Simulation summary

Q: What does DFT-r2SCAN give for the N$_{O}$–H$_{i}$ center in wurtzite zinc oxide (P6$_{3}$mc, #186) (charge 0)?
A: The mean QTAIM charge q(Zn) of 3 atoms 2.0 Å from the centre of the defect is 1.23 e, the Zn Bader charge (one atom, 2.5 Å from the defect center) is 1.29 e, the mean QTAIM charge q(O) of 2 atoms 2.7 Å from the centre of the defect is -1.28 e, the mean QTAIM charge q(O) of 2 atoms 2.9 Å from the centre of the defect is -1.27 e, the mean QTAIM charge q(Zn) of 3 atoms 3.2 Å from the centre of the defect is 1.27 e and the mean QTAIM charge q(O) of 2 atoms 3.3 Å from the centre of the defect is -1.27 e.

Task: estimate the DFT-r2SCAN result for the W$_{In}$ defect in IGZO (P2/m, #10) (Ga and Zn ordered in rows, charge +3, on the In site with 6 O at 2.15 to 2.21 Å).
Answer: Zn Bader charge (one atom, 3.6 Å from the defect center) 1.34 e